compound; symmetry; case; method; remark; result
wurtzite ZnO; P6_3mc; Na incorporated on the Zn sublattice neighboring Na incorporated on the Zn sublattice (NaZn–NaZn), charge -1, spin 1/2, about Cs symmetry, nucleus: Zn with 4 O at 1.94 to 1.98 Å, 1.98 Å from the atom with the most spin, mean of 2 alike; HSE06 hybrid DFT; the isotropic part lacks core polarization; "principal ⁶⁷Zn hyperfine value (smallest in size) -15.1 MHz; principal ⁶⁷Zn hyperfine value (middle in size) -15.3 MHz; principal ⁶⁷Zn hyperfine value (largest in size) -20.6 MHz"
H3PO4-mediated Si–O bond scission in the SiO2 model cluster Si(OH)2F-OSi(OH)3 in water; -; plus 6 explicit H2O, etchant conc. 1 M, proceeding associatively; r2SCAN-D4/SMD//B3LYP-D4; "this method missed its lab check; the change with temperature is unreliable"; "log10 of the Eyring rate per bond in s⁻¹ (80 °C, 1 mol/L of etchant) 3.7; log10 of the Eyring rate per bond in s⁻¹ (160 °C, 1 mol/L of etchant) 3.1"
zircon-type HfSiO4; -; antisite Si on the Hf sublattice neighboring a Hf-site vacancy (SiHf–VHf), charge -1, spin 1/2, about C1 symmetry, nucleus: Si with 4 O at 1.62 to 1.63 Å, 3.49 Å from the atom with the most spin; DD-PBE0 on HSE06 geometries; -; net spin on the atom (in its Voronoi cell) 0.000 electrons
transition state for F penetration into the Mo(111) surface; -; 9.7 fluorine atoms per square nanometre adsorbed (5 per cell), the most weakly bound one between its most stable site up to 2.15 Å deep and its most stable site 2.15 to 4.3 Å deep, the others staying on the surface; rev-vdW-DF2; -; "vibrational frequency of F in the fixed host (lower of two modes across the path) 324 cm⁻¹; vibrational frequency of F in the fixed host (higher of two modes across the path) 634 cm⁻¹"
Ir(111) (clean surface); -; ordered monolayer of the phosphonic acid C10H6F17O3P (R-PO(OH)2 → RPO3H* + ½ H2, R = 1H,1H,2H,2H-perfluorodecyl), 2.24 molecules/nm², 1 per cell; BEEF-vdW on rev-vdW-DF2 geometries; "not checked against measurements; a thicker slab probably binds a little more strongly"; reaction energy per molecule (from the uncoated surface and the gas, negative if favourable) -1.32 eV
unsaturated bond on a Ge atom bonded to three other Ge atoms, close to the interface of GeO2 on Ge(001); -; 1.5 Å into the Ge from interface 2, total charge 0, reaction: Ge-H + H′2 → Ge-H′ + HH′; RPBE + transition-state theory with a kT/h prefactor; "one path at one site in one model; not checked against measurements"; "log10 of the zero-point-corrected forward rate per second (at 125 °C) -7.8; log10 of the zero-point-corrected forward rate per second (at 400 °C) 0.9; log10 of the zero-point-corrected reverse rate per second (at 125 °C) -7.6; log10 of the zero-point-corrected reverse rate per second (at 400 °C) 1.0"
Ga vacancy plus 2 H near the interface of Al2O3 on GaN(0001); -; 0.8 Å from the Al2O3/Ga-face GaN(0001) interface (interface 1), on the GaN side; HSE06 hybrid DFT; "one site in one model; includes a wider rearrangement of the stack; not checked against measurements"; binding energy (positive if bound) relative to 2 separate atoms of interstitial H 5.1 Å into the GaN (Fermi level at the CBM of GaN) 6.12 eV
wurtzite Al0.67Sc0.33N(0001) film sandwiched between Ti-terminated TiN(111) electrodes under short-circuit conditions; -; 8 cation planes thick, ordered alloy with zigzag chains of the rarer cation, rock-salt TiN strained to fit the film, single domain, with 1/3 F added for each outermost cation at its top interface, at the top electrode; TASK on r2SCAN+rVV10 geometries; "the same calculation in r2SCAN+rVV10 missed its lab check; the electrode is strained by up to 5.6%; an interface reacted; a band edge is near the Fermi level in r2SCAN+rVV10, so carriers may spill into the film; includes any change in the interface's bonding"; change in the electron barrier on polarization switching (pointing away from the electrode minus toward it) -1.00 eV
polar orthorhombic (Pca21) Hf0.5Zr0.5O2 with Sr on 3.12% of the cation sites and compensating vacancies on 1.56% of the O sites; -; clamped to the polar phase's (001) plane at -1% biaxial strain, in its own lowest orientation, one quasi-random Zr16Hf15SrO63 cell; DFT-LDA; not checked against measurements; energy relative to the polar Pca21 film 0.0 meV per formula unit
hexagonal Ru; P6_3/mmc, #194; Al-F complex (substitutional Al and off-center substitutional F on two Ru sites), supercell, N_sites = 96; RPBE on rescaled r2SCAN geometries; "the same calculation in r2SCAN missed its lab check on indium's pairs in Cu and Ag; may include binding to the vacancy beside F; the interaction reaches far, so further shells and periodic images may matter"; binding energy (of the most stable configuration found, positive if they attract) 0.730 eV
α-Ga2O3 (R-3c) with Si on 1.56% of the Ga sites (6.5×10²⁰ cm⁻³); -; periodic array of neutral dopants, at the undoped r2SCAN lattice, no spin-orbit coupling; LAK on r2SCAN geometries; not checked against measurements; calculated band gap of the undoped host 3.834 eV
zinc-blende SiC; -; N incorporated on the C sublattice neighboring a Si-site vacancy (NC–VSi), 3C polytype, charge -1, spin 1, about C3v symmetry, nucleus: C with 4 Si at 1.87 to 1.91 Å, 2.97 Å from the atom with the most spin, mean of 3 alike; DD-PBE0 on HSE06 geometries; -; "isotropic ¹³C hyperfine coupling a 5.44 MHz; axial ¹³C hyperfine coupling b (A∥ = a + 2b) 1.42 MHz; net spin on the atom (in its Voronoi cell) 0.025 electrons"
Hf0.5Zr0.5O2, polar orthorhombic phase (Pca21); -; Hf16Zr16O64 SQS (one configuration), (011) film strained biaxially by +1%, collective polarization reversal with role reversal of polar and spacer layers; r2SCAN meta-GGA; "the same calculation in r2SCAN+rVV10 missed its lab check; real films switch at far lower fields"; "intrinsic coercive field from the path's steepest slope (forward) 13.3 MV/cm; intrinsic coercive field from the path's steepest slope (backward) 12.8 MV/cm"
amorphous In-Zn oxide (In:Zn = 2:1); -; "Zn atom (bonded to 3 O and 1 H; to 4 O without the defect; 1.67 Å from the defect) at an O vacancy holding one H (charge -1; as H on metal; the missing O was bonded to 2 In and 2 Zn; nearest metals Zn at 2.1 Å, Zn at 2.2 Å, In at 2.5 Å, In at 2.5 Å and In at 3.2 Å)"; r2SCAN meta-GGA; "not checked against measurements; a learned potential made the glass; the structure isn't a minimum in HSE06; it may ionize in a larger cell; metals trap two of the electrons, and in HSE06 such forms are almost never as stable as charge +1; includes a lasting rearrangement of the glass; without the cell's charged background, about 0.2 eV higher per unit of positive charge; with the core hole its sign may differ"; "initial-state Zn 1s binding-energy shift (relative to its element's mean in the defect-free film) 0.51 eV; initial-state Zn 1s binding-energy shift (relative to the same atom without the defect) 0.49 eV"
cassiterite (SnO2); -; Au incorporated on the Sn sublattice (AuSn), spin state with total moment 0 μB for defect charge +1 and 1 μB for defect charge 0; HISS; such barriers missed their lab check, and real ones can be far lower; "Marcus capture barrier (electron capture at charge +1) 0.03 eV; classical capture barrier from the configuration-coordinate curves (hole capture at charge 0) 0.26 eV; Marcus capture barrier (hole capture at charge 0) 0.21 eV"
bare m-ZrO2(-111) surface; -; "surface O atom (bonded to 2 Zr, and to Hf of the adsorbate; 0.1 Å above the adsorbate-free surface's top heavy atom) beside the adsorbed product of the step Hf(NMe2)3* → Hf(NMe2)2* + NMe2* (earlier: Hf(NMe2)4 dissociates at its bond to NMe2), coverage 0.75 × 10¹⁴ cm⁻²"; HSE06 ΔSCF on r2SCAN+rVV10 geometries; "its lab check passed, but had no case like this; the product may have lower forms"; "core-level O 1s binding energy (from the vacuum level of the adsorbate-free surface, calibrated to one measured line) 535.22 eV; core-level O 1s binding-energy shift (relative to the substrate's own line) 0.04 eV"
TiN; Fm-3m; Rh incorporated on the Ti sublattice (RhTi); PBEsol on r2SCAN geometries; not checked against measurements; solution energy (against bulk Rh and bulk Ti) 6.08 eV
Sn-doped BaZrO3 perovskite (6 Sn replacing Zr per 8 f.u.); -; single quasirandom supercell with P4/mmm symmetry at zero stress; HSE06 on r2SCAN+rVV10 geometries; not checked against measurements; calculated band gap 3.75 eV
surface reaction SiH3CH3_ad → SiH2CH3_ad + H_ad on Si-terminated NiSi2(111) in the presence of 9.5 coadsorbed Cl per nm²; -; 1.15 nm² of surface per periodic cell; harmonic transition-state theory on rev-vdW-DF2; "this method missed its lab check on clean surfaces' barriers; the surface itself rearranges; the layer rearranges into a higher form than its reference, and a lower one may exist"; "log10 of the forward rate constant in s⁻¹ (200 °C) -6.4; log10 of the forward rate constant in s⁻¹ (300 °C) -3.3; log10 of the forward rate constant in s⁻¹ (400 °C) -1.2; log10 of the backward rate constant in s⁻¹ (300 °C, per site at unit coverages) 5.0; log10 of the reaction probability per collision from the gas (300 °C, if the layer doesn't block it) -16.3"
single Hf adatom on clean tetragonal W2N(001) (β-Mo2N structure); -; -; r2SCAN+rVV10; "this method missed its lab check on metal adatoms; the adatom is metastable, as it's lower once it enters or rearranges the surface; the slab's magnetism may be an artefact; the surface is metastable, as it has a lower form"; adsorption energy from the free atom (negative if bound) -6.351 eV
clean Si(001)-2×1; -; gain peak (mostly the symmetric Ge-H stretch of GeH2 bonded to two Ge) in the infrared difference spectrum (after less before, reacting groups only, field normal to the surface, 20 cm-1 line width) of the step Ge2H6(g) → Ge2H5* + H* (at neighbouring atoms of two dimers in one row (bare Si and bare Ge)), 2.4 nm² cell; r2SCAN+rVV10; the product may have lower forms; harmonic wavenumber 2123 cm-1
interfacial diffusion of O at the Ir(111)/TaN(0001) coincidence interface with N-terminated WC-type TaN; -; 16:13 surface unit cells, twist angle 13.9°, in-plane strain in TaN of 2.7% and 2.7%; r2SCAN meta-GGA; "this method missed its lab check; an idealized interface; metastable, as the host can rebuild around the defect; some host atoms leave their sites in the lowest form"; "migration barrier of the interstitial O (along [-101]) 1.67 eV; migration barrier of the interstitial O (along [1-21]) 1.67 eV"
zinc-blende InP; F-43m; Au hopping between interstitial positions, path: the lowest for long-range travel, charge +1; GGA-PBEsol; "a rival form or path lies close; the same calculation in r2SCAN missed its lab check"; "lowest principal value of the saddle's elastic dipole less the ground state's orientation average (positive if it expands the crystal) -2.8 eV; middle principal value of the saddle's elastic dipole less the ground state's orientation average (positive if it expands the crystal) -1.2 eV; highest principal value of the saddle's elastic dipole less the ground state's orientation average (positive if it expands the crystal) 0.8 eV"
V at the coincidence interface of Ru(0001) with β-Si3N4(0001); -; substituting on the most open Ru site, one solute atom per 1.58 nm², matched at 25:3 surface cells, rotated by 30°, Si3N4 strained by 2.6% and 2.6%; r2SCAN meta-GGA; "not checked against measurements; an idealized interface, with no sites tried inside the Si3N4"; segregation energy from a substitutional site in bulk Ru (negative if bound) -0.34 eV